Pd₃Pt₂Sb [Cmmm] by r2SCAN meta-GGA → 44 component of the elastic stiffness tensor in Voigt notation 72.9 GPa, 55 component of the elastic stiffness tensor in Voigt notation 43.7 GPa, 66 component of the elastic stiffness tensor in Voigt notation 77.9 GPa
Cs2RbLaF6 [P21/c] by r2SCAN meta-GGA → 46 component of the elastic stiffness tensor in Voigt notation -1.5 GPa
Hf3C2S [P63/mmc] by r2SCAN meta-GGA → 11 component of the elastic stiffness tensor in Voigt notation 389 GPa, 12 component of the elastic stiffness tensor in Voigt notation 94.7 GPa, 13 component of the elastic stiffness tensor in Voigt notation 113 GPa, 33 component of the elastic stiffness tensor in Voigt notation 372 GPa, 44 component of the elastic stiffness tensor in Voigt notation 151 GPa
BaAg₂Sn₃ [P6/mmm] by r2SCAN meta-GGA → 11 component of the elastic stiffness tensor in Voigt notation 69.5 GPa, 12 component of the elastic stiffness tensor in Voigt notation 40.1 GPa, 13 component of the elastic stiffness tensor in Voigt notation 38.5 GPa, 33 component of the elastic stiffness tensor in Voigt notation 104 GPa, 44 component of the elastic stiffness tensor in Voigt notation 10.7 GPa